First-principles data

At the DFT-LDA level, ZrTiSi4 in Pmmn shows a density of states within about 0.4 eV of the Fermi level of 0.263 states/eV per atom.

According to MACE-MPA-0+D3(BJ) (machine-learned potential), SnHf2O6 in C222 has an energy of formation of -2.73 eV per atom.